| Crystal | Space group | Case | Functional | Remark | Result |
|---|---|---|---|---|---|
| triclinic CsLi₂N | P1, triclinic | - | PBEsol+SOC | - | hole mass (harmonic mean over directions) 1.315 m_e |
| CaZrIr2 | P4/mmm | -1.5% biaxial strain in the (001) plane | GGA-PBEsol | - | volume 18.1 Å³ per atom |
| monoclinic GaAl₂N₂P | Cm, monoclinic | - | PET-OMat-S (machine-learned potential) | - | volume 13.7 Å³ per atom |
| tetragonal Ba₂Ta₂Se₂OF₂ | I4/mmm, tetragonal | - | HSE | - | density of states within about 0.2 eV of the Fermi level 0.249 states/eV per atom |
| monoclinic ordered Al₁.₅In₀.₅S₃ | Cm, monoclinic | +2% (001) biaxial strain | r²SCAN | - | lattice constant a 12.83 Å; lattice constant b 6.908 Å; lattice constant c 7.004 Å; density 2.437 g/cm³; mean distance to the nearest neighbour 2.264 Å; shortest distance from Al to its first shell of neighbours 2.206 Å |
| orthorhombic Ta₃Ru₄Cu | Pmmm, orthorhombic | uniaxially strained by +4.5% along [001], zero transverse strain | GGA-PBEsol | - | lowest optical phonon at the zone centre (negative if imaginary) 75.20 cm⁻¹ |
| orthorhombic ordered Al₀.₅In₀.₅OCl | Pmm2, orthorhombic | - | LDA | doubtful: the cell and its end members may not have kept one structure | energy of mixing from InOCl and AlOCl in the Pmmn structure 82.69 meV/atom |
| cubic HfAuZn₂ | F4̄3m, cubic | - | LDA | - | volume 15.9 Å³ per atom |
| NiGaAl | F-43m | - | r²SCAN | - | density 5.809 g/cm³; mean distance to the nearest neighbour 2.434 Å; lattice constant a 5.622 Å; mean distance from the Ni site to its 8 nearest neighbours 2.434 Å |
| orthorhombic TiMo₂TaSi₄ | Pmm2, orthorhombic | uniaxial strain ∥ [010]: +3% | PET-OMAD-S (machine-learned potential) | without LO-TO splitting | highest zone-center phonon frequency 409 cm⁻¹ |
| rhombohedral InYTe₂ | R3m, rhombohedral | cell parameters taken from InBiTe₂ | HSE | - | computed smallest direct gap 1.774 eV |
| monoclinic La₃YNi₄ | Cm, monoclinic | - | r²SCAN | - | formation energy -0.29 eV per atom |
| La2Rh2Ag | P2/m | - | vdW-DF | - | density of states within about 0.2 eV of the Fermi level 0.564 states/eV per atom |
| Mg2CdPd3Zn2 | Immm | - | GGA-PBEsol | - | volume 15.4 Å³ per atom |
| rhombohedral VB₃ | R3̄m, rhombohedral | - | optB88-vdW | - | volume 8.5 Å³ per atom |
| rhombohedral Nb₂W₃ | R3̄m, rhombohedral | - | PET-OMAD-S (machine-learned potential) | - | formation energy -0.04 eV per atom |